First-principles data

Within HSE06, an O vacancy with added N near the interface of amorphous SiO2 on amorphous InGaZnO4 (0.3 Å into the amorphous SiO2 from interface 1) (remark: one site in one model; a nearby site is lower; a lower state of another sort isn't counted; the passivant doesn't stay bonded at the defect; includes a wider rearrangement of the stack; an unsure charge correction; its depth differs with its charge; not checked against measurements) is found to have a binding energy (positive if bound) relative to a free N atom (Fermi level at the VBM of amorphous InGaZnO4) of 5.95 eV.
H2 adsorbed on HfO2 (amorphous, 6.7 OH/nm²) with the adsorbate from Ru(dmbd)(CO)3 → Ru(dmbd)(CO)2* + CO (surface cell area 1.19 nm², p = 10 Pa) was studied in transition-state theory on r2SCAN+rVV10 (remark: not checked against measurements; one patch of a glass that a learned potential made; the precursor's own reaction is doubtful), where its log10 of the equilibrium fractional coverage by the intact molecule, ignoring reactions (250 °C) equals -7.8.